DFT results

When ScSb3Te6 (R-3m) is calculated with Meep, on r2SCAN+rVV10 with the gap of HSE06, the wire-grid extinction ratio at 193 nm is 9.6 dB and the wire-grid transmittance at 193 nm is 22 %.
We ran Meep, on r2SCAN on magnesium copper arsenide (MgCuAs) (P4/nmm) (gap: own, wavelength: 193, period: 100, width: 30, height: 150) and found that its wire-grid extinction ratio at 193 nm is 18.5 dB and its wire-grid transmittance at 193 nm is 34 %.
When nickel selenide (Ni3Se8) (R-3) is calculated with Meep, on r2SCAN, the wire-grid extinction ratio at 193 nm is 27.8 dB and the wire-grid transmittance at 193 nm is 28 %.
When MnCo7 intermetallic (I4/mmm) is calculated with Meep, on r2SCAN, the wire-grid extinction ratio at 193 nm is 14.1 dB and the wire-grid transmittance at 193 nm is 26 %.
We ran Meep, on r2SCAN with the gap of HSE06 on monoclinic SrBiO3 and found that its wire-grid extinction ratio at 193 nm is 26.8 dB and its wire-grid transmittance at 193 nm is 31 %.
We ran Meep, on r2SCAN on MgGaAl (Pnma) (gap: HSE06, wavelength: 193, period: 100, width: 30, height: 300) and found that its wire-grid extinction ratio at 193 nm is 7.2 dB and its wire-grid transmittance at 193 nm is 22 %.
We ran Meep, on r2SCAN on Tb2CoGa8 intermetallic (P4/mmm) and found that its wire-grid extinction ratio at 193 nm is 16.2 dB and its wire-grid transmittance at 193 nm is 31 %.
We ran Meep, on r2SCAN on NpIr2 intermetallic (Fd-3m) and found that its wire-grid extinction ratio at 193 nm is 18.0 dB and its wire-grid transmittance at 193 nm is 31 %.
When LaMgCu2 intermetallic (P63/mmc) is calculated with Meep, on r2SCAN, the wire-grid extinction ratio at 193 nm is 10.2 dB and the wire-grid transmittance at 193 nm is 25 %.
We ran Meep, on r2SCAN with the gap of HSE06 on calcium magnesium orthosilicate olivine and found that its wire-grid extinction ratio at 193 nm is 0.0 dB and its wire-grid transmittance at 193 nm is 96 %.
When LaYAu2 (Amm2) is calculated with Meep, on r2SCAN, the wire-grid extinction ratio at 193 nm is 20.9 dB and the wire-grid transmittance at 193 nm is 28 %.
We ran Meep, on r2SCAN+rVV10 on AsTe3 (R-3m) and found that its wire-grid extinction ratio at 193 nm is 7.7 dB and its wire-grid transmittance at 193 nm is 51 %.
We ran Meep, on r2SCAN+U with the gap of HSE06 on CuFeO3 (R-3) and found that its wire-grid extinction ratio at 193 nm is 14.3 dB and its wire-grid transmittance at 193 nm is 25 %.
We ran Meep, on r2SCAN+rVV10 with the gap of HSE06 on ordered Sn0.5Ge0.5Te (Pm) and found that its wire-grid extinction ratio at 193 nm is 11.4 dB and its wire-grid transmittance at 193 nm is 27 %.
When yttrium gallium silicide (Y6GaSi2) (P-62m) is calculated with Meep, on r2SCAN, the wire-grid extinction ratio at 193 nm is 18.3 dB and the wire-grid transmittance at 193 nm is 28 %.
We ran Meep, on r2SCAN+rVV10 on CaIn2Sb2 (P63/mmc) and found that its wire-grid extinction ratio at 193 nm is 8.3 dB and its wire-grid transmittance at 193 nm is 26 %.